Simulation summary

titanium nitride (TiN), (110)-oriented surface, 10.4 Å slab by DFT (PBEsol) => mean NN distance 2.043 Å, slab thickness between the outermost nuclei 8.858 Å, shortest nearest-neighbor distance 1.975 Å